{"compound": "trigonal La₃Bi₂S", "space_group": "P3̄m1", "system": "(112̄0) surface plane, 4.5 Å thick film", "method": "DFT-HSE06", "remark": "doubtful: it includes the strain energy of another functional's geometry", "surface energy [J/m²]": 0.76}
{"compound": "trigonal MgPb₂SSe₂", "space_group": "P3m1", "system": "(112̄0) surface plane, 10.2 Å thick film", "method": "SCAN+rVV10", "remark": "doubtful: it includes the strain energy of another functional's geometry", "surface energy [J/m²]": 0.50}
{"compound": "Y3PdAg2", "space_group": "P4/mmm", "system": "(110) surface, 5.0 Å film", "method": "optB88-vdW", "remark": "doubtful: it includes the strain energy of another functional's geometry", "surface energy [J/m²]": 1.11}
{"compound": "Ti5MoCu2", "space_group": "I4/mmm", "system": "(100) surface, 11.1 Å film", "method": "DFT-PBEsol", "surface energy [J/m²]": 2.11}